First-principles data

r2SCAN with HSE06 band edges predicts that H_{i} in X1-Lu2SiO5 (in the growth limit that most favours this defect) has a formation energy with the Fermi level at midgap of 1.29 eV. r2SCAN with HSE06 band edges gives O vacancy in DyOF (R-3m) (remark: further charges may be stable) a PL FWHM (300 K, hole capture, initial charge +1) of 0.74 eV.